N on O's site near the interface of amorphous Al2O3 on amorphous InGa3Zn2O8, 0.7 Å into the amorphous Al2O3 from interface 1, at a site bonded to 3 Al | HSE06 (remark: one site in one model; includes a wider rearrangement of the stack; not converged with the cell's size; an unsure charge correction; this method missed its lab check) | Fermi level above the amorphous InGa₃Zn₂O₈ VBM at which charge states +5 and +4 have equal formation energy: 1.43 eV | separation between the amorphous InGa₃Zn₂O₈ conduction-band edge and the +5/+4 trap level, EC − Et: 1.43 eV | Fermi level above the amorphous Al₂O₃ VBM at which charge states +5 and +4 have equal formation energy: 1.15 eV | separation between the amorphous Al₂O₃ conduction-band edge and the +5/+4 trap level, EC − Et: 4.28 eV | Fermi level above the amorphous InGa₃Zn₂O₈ VBM at which charge states +4 and +1 have equal formation energy: 1.46 eV | separation between the amorphous InGa₃Zn₂O₈ conduction-band edge and the +4/+1 trap level, EC − Et: 1.40 eV
Hf₀.₅Zr₀.₅O₂ (orthorhombic, (100) orientation) on SiO₂ (amorphous), Zr atom (bonded to 7 O at 2.10 to 2.35 Å; 3.8 Å from the defect's centre; 1.3 Å into the orthorhombic Hf0.5Zr0.5O2 from the interface) at an O vacancy with added N (charge +5; 1.4 Å into the amorphous SiO2 from the interface) in a stack | HSE06 ΔSCF (remark: atoms' shifts narrowly missed their lab check; one small model of the interface; the alloy is an ordered stand-in; includes a wider rearrangement of the stack; atoms move off their sites) | Zr 3d core-level shift (CLS) referenced to the same atom in the defect-free cell: 1.83 eV
lone Nb ad-atom directly on GaN(10-10), with no layer in between | transition-state theory on rev-vdW-DF2 with r²SCAN+rVV10's prefactor (remark: the same calculation in r2SCAN+rVV10 missed its lab check on barriers; the adatom is metastable, as it's lower once it enters or rearranges the surface; assumes that the spin changes freely along the path) | hopping rate per path in the second easiest direction at 25 °C: 7.3e-53 s⁻¹ | hopping rate per path in the second easiest direction at 100 °C: 1.2e-39 s⁻¹ | hopping rate per path in the second easiest direction at 250 °C: 1.5e-24 s⁻¹ | hopping rate per path in the second easiest direction at 400 °C: 3.4e-16 s⁻¹
beta-Si₃N₄ (No. 176), Tc substitutional on Si, charge 0, spin 1/2, about Cs symmetry, nucleus: N with 2 Si at 1.71 Å and 1 Tc at 2.02 Å, 2.02 Å from the atom with the most spin | HSE06 | isotropic ¹⁴N hfcc: -5.40 MHz | nitrogen-14 anisotropic hyperfine parameter (A∥ − a)/2: 0.86 MHz | e²Qq/h (¹⁴N): -2.44 MHz | η_EFG: 0.14 | integrated spin magnetization in the atom's Voronoi volume: 0.023 electrons | PAW-sphere s spin population of the atom: -0.002 electrons
InGaZnO₄ in the amorphous state, reaction Ga-O + NH3 → Ga-NH2 + H-O of one molecule with one Ga-O bond, for cleavage of one typical Ga–O bond of length 1.84 Å, Ga center bound to 4 O, departing O bound to 2 Ga and 1 Zn, angles at O of 115° and 122° to the bond | r²SCAN+rVV10 (remark: a learned potential made the glass; other bonds change too; the attacked bond doesn't fully break; includes a lasting rearrangement of the glass) | ΔE_ZPE at the TS (vs. free gas + empty glass): 0.03 eV | change in zero-point energy on reaction (from the free molecule and the empty glass): 0.14 eV
TiN (No. 225), V_N–C complex, C coordinated by 6 Ti | r2SCAN | QTAIM atomic charge q(C): -1.94 e | Bader atomic volume of carbon: 11.8 Å^3
amorphous ternary oxide containing indium and gallium in a mole ratio of 1 to 5, Ga atom (neighbours O at 1.87, 1.90, 1.96 and 1.98 Å; H at 1.61 Å; nearest metal Ga at 2.75 Å; 1.61 Å from the defect) at an O vacancy with two H 3.9 and 4.1 Å away (charge 0; as two H on metals; the missing O was bonded to 3 Ga; the metals nearest to the vacant site are Ga at 2.1 Å, Ga at 2.1 Å, Ga at 2.8 Å, Ga at 2.9 Å and Ga at 2.9 Å) | LAK on r²SCAN geometries (remark: such values missed their lab check; a learned potential made the glass; includes a lasting rearrangement of the glass) | ⁷¹Ga quadrupole coupling C_Q (eQV_zz/h): -26.4 MHz | quadrupolar asymmetry: 0.51
CH₃N(C)CHCH(O)N(CH₂)CH₃ on Co(0001) | rev-vdW-DF2 | net Bader charge of the adsorbate: -1.31 e | work-function difference between the surface with and without the adsorbate, one adsorbate per 0.85 nm²: -1.54 eV | highest-frequency harmonic mode of the adsorbate: 3041 cm⁻¹
ordered In₀.₂₅Al₀.₇₅P (No. 215), Li substitutional on In, alloy with an ordered atomic arrangement | HSE06 | maximum stable charge state, q_max: 0.00 e | lowest thermodynamically stable charge state: -2 e
wurtzite BeO (P63mc), F on O's site next to F on O's site, in its lowest form at each charge | HSE06 (remark: the pair may not be bound; not checked against measurements) | relaxation volume in charge state +2 with the Fermi level at the valence band maximum: 5.4 Å^3 | V_rel (q = +2, EF = CBM): 21.4 Å^3 | change in formation energy per unit tensile biaxial strain in the (001) plane for charge state +2 with the Fermi level at the valence band maximum: -13 meV/% | dE_f/dε for uniaxial stress ∥ [100] (ε > 0 in tension, q = +2, EF = E_VBM, min. over orientations): -6 meV/% | max ∂E_form/∂ε for [100] uniaxial stress, tension positive, maximum taken over orientations, charge state q = +2, εF = VBM: -2 meV/%
gaseous Co(CO)(NO)(PMe3)⁻, doublet, anion of: carbonyl(nitrosyl)(trimethylphosphine)cobalt | ωB97X-D3(BJ) | q_Hirshfeld(Co): -0.21 e | Hirshfeld partial charge on the carbonyl (CO) ligand: -0.36 e | Hirshfeld charge on the nitrosyl ligand: -0.43 e | total Hirshfeld charge on trimethylphosphine (PMe3): 0.01 e | Hirshfeld Nα − Nβ for the Co atom: -0.75 | Hirshfeld spin population on the carbonyl ligand: 0.34
pristine p(2×2)-reconstructed Ge(100) with buckled dimers, C atom (in C4H10Ga; bonded to 2 H, C and Ga; one of 2 alike) of reacted GaEt3 (split into C4H10Ga (on Ge) and C2H5 (on Ge)), at a coverage of 0.78/nm² | r²SCAN ΔSCF on r²SCAN+rVV10 geometries (remark: its lab check passed, but had no case like this; other products may be lower) | C 1s BE (vs. E_vac of the adsorbate-free surface, one-point calibration to experiment): 288.12 eV
clean (2×2)-reconstructed InN(0001) with indium adatoms, neutral Be atom on In's site, 1.30 nm² supercell | r²SCAN+rVV10 (remark: includes a rearrangement of the surface; the polar slab has an unscreened field; the reference's carrier lies at the surface, so it depends on that one's depth) | mean length of the Be atom's bonds to the host (in an adatom's place): 2.16 Å
SiC (No. 186), lattice Si atom given an initial recoil energy, 4H, PKA on one of the inequivalent sites of the polytype, 4 C bonded neighbours, cell of 192 atoms at 0 K, kick ≈3° off [11-20], 37° off a bond direction, line misses the Si atom 3.1 Å ahead by 0.2 Å, one run at a recoil energy of 56.3 eV | r²SCAN molecular dynamics | kinetic energy of the primary knock-on atom at 36.87 fs: 1.90 eV | kinetic energy of the primary knock-on atom at 55.42 fs: 0.70 eV | kinetic energy of the primary knock-on atom at 83.25 fs: 0.09 eV | kinetic energy of the primary knock-on atom at 124.05 fs: 0.99 eV | kinetic energy of the primary knock-on atom at 184.47 fs: 0.53 eV | kinetic energy of the primary knock-on atom at 277.3 fs: 0.19 eV
bare AlN(10-10), ordered monolayer of the phosphonic acid C11H25O4P (R-PO(OH)2 → RPO3H* + H*, R = 11-hydroxyundecyl, H* on a surface anion), 4.32 molecules per nm², 2 per cell | BEEF-vdW on rev-vdW-DF2 geometries (remark: this kind of calculation missed its lab check; such changes were mostly too negative; protons moved, so the layer isn't quite the equation's product; the molecules pull a cation off the surface, and may etch it) | coating-induced work function change Δφ from the vacuum level shift under flat-band conditions: 0.15 eV
vacuum-separated ZrO₂ (001) slab containing 6 cation planes and constructed from the antipolar orthorhombic structure (space group Pbca), planes indexed using lattice constants 10.1, 5.3, 5.1 Å, surface oxygen replaced by NH, 2 on each face of the 53 Å² cell | one-shot HSE06 on r²SCAN+rVV10 orbitals and geometries (remark: not checked against measurements; the bare film is only metastable) | formation energy per NH replacing one O of the pristine slab, using NH₃ and producing H₂O (negative if favorable): 1.046 eV
amorphous ternary oxide containing gallium and zinc in a mole ratio of 1 to 2, O vacancy holding one H (charge 0; as H on metal; the missing O was bonded to 1 Ga and 3 Zn; nearest metals Ga at 2.0 Å, Zn at 2.0 Å, Zn at 2.5 Å, Zn at 2.5 Å and Zn at 2.8 Å) | HSE06 (remark: not checked against measurements; a learned potential made the glass) | relative energy E_rel (zero at the mean of the two neighboring charge states, positive for a never-stable form): 1.29 eV
bare, unpassivated (110) InP, surface In atom (bonded to 3 P, and to N of the adsorbate; 0.3 Å below the adsorbate-free surface's top heavy atom; one of 2 alike) beside the adsorbed product of the step N2H4 → NHNH2* + H* (N2H4 dissociates at a bond to H), at a coverage of 0.68/nm² | r²SCAN on r²SCAN+rVV10 geometries (remark: the product may have lower forms) | ground-state partial charge on In from Bader analysis: 1.09 e | Bader charge on core-ionised In, counting the hole's positive charge: 1.28 e | difference between the highest and lowest initial-state In 3d5/2 shifts of like atoms: 0.17 eV
CdTe (space group F-43m) doped with 4.5×10²⁰ cm⁻³ Sb occupying 3.12% of the Te sublattice, ordered neutral dopants, r2SCAN+rVV10 lattice parameters of the pristine host, spin-orbit coupling neglected | HSE06 on r²SCAN geometries (remark: this method missed its lab check) | blue shift of the absorption edge: 0.120 eV
short-circuited W(110)/Hf₀.₅Zr₀.₅O₂(001)/W(110) capacitor with a polar Pca2_1 film, 8 cation planes thick, ordered alloy, bcc W strained to fit the film, single domain, polarization counted from cubic fluorite, with Ga in place of all the outermost cations and 1/2 O removed for each outermost cation at its top interface, polarized toward the top interface, planes counted from the interface that the polarization points away from | r²SCAN+rVV10 (remark: not checked against measurements; an interface reacted) | out-of-plane polar shift between the cation and anion sublattices at cation layer 2: 0.29 Å | out-of-plane polar shift between the cation and anion sublattices at cation layer 3: 0.30 Å | out-of-plane polar shift between the cation and anion sublattices at cation layer 4: 0.30 Å | out-of-plane polar shift between the cation and anion sublattices at cation layer 5: 0.30 Å | out-of-plane polar shift between the cation and anion sublattices at cation layer 6: 0.30 Å | out-of-plane polar shift between the cation and anion sublattices at cation layer 7: 0.30 Å
AlAs (No. 216), lattice Al atom given an initial recoil energy, PKA bonded to 4 As, 144-atom supercell, T = 0 K, recoil about 3° off [100] and 53° from the direction to a bonded neighbor, impact parameter 1.8 Å with the As atom 4.3 Å ahead | r²SCAN molecular dynamics (remark: not checked against measurements) | minimum recoil energy to leave any persistent lattice defect: 23.7 eV | minimum recoil energy to create a vacancy–interstitial pair of either the recoiling atom or another atom: 23.7 eV
Si2N2O (Cmc21), C on N's site next to P on Si's site, charge -1, spin 1/2, about C1 symmetry, nucleus: O with 2 Si at 1.60 to 1.62 Å, 3.87 Å from the atom with the most spin | PBEsol on HSE06 geometries (remark: this charge is never the stable one) | ¹⁷O hyperfine coupling (Axx + Ayy + Azz)/3: -8.53 MHz | uniaxial hyperfine constant b of the oxygen-17 nucleus (A∥ = a + 2b): -0.61 MHz | e²qQ/h for ¹⁷O: -4.92 MHz | integrated spin magnetization in the atom's Voronoi volume: 0.008 electrons
adsorbed W(CO)₆ on bare Pd(111), not dissociated, surface concentration 0.95E14 cm-2 | r²SCAN+rVV10 (remark: this method missed its lab check; at best metastable, as a reacted form is lower in r2SCAN+rVV10) | binding energy to the surface (negative if bound): -2.77 eV
Mo(110)/w-Al₀.₆₇Sc₀.₃₃N(0001)/Mo(110) capacitor in short circuit, 8 cation planes thick, ordered alloy with zigzag chains of the rarer cation, bcc Mo strained to fit the film, abrupt single-domain model, with 1/3 H added for each outermost cation at its top interface | PBEsol on r²SCAN+rVV10 geometries (remark: not checked against measurements) | average electron barrier of the two contacts, poled up minus poled down: 0.00 eV | energy difference between the two polarisation directions (upward minus downward): -0.33 J m-2